crystal	space group	system	theory	computed smallest direct gap [eV]	experimental value
TiO2(10-11) surface	P6_222, hexagonal	3.9 Å film	HSEsol	4.239	bulk TiO2 (anatase, I41/amd): smallest direct gap 3.5 eV